Calculated properties

r2SCAN meta-GGA run on Ta-doped Σ9 (221)[1-10] symmetric tilt grain boundary in fcc Cu, 1.3 solute atoms per nm² (remark: this method missed its lab check) finished: segregation energy at the most favorable segregation site, referenced to the lowest-energy bulk Cu site (negative means segregation is favorable) = -0.31 eV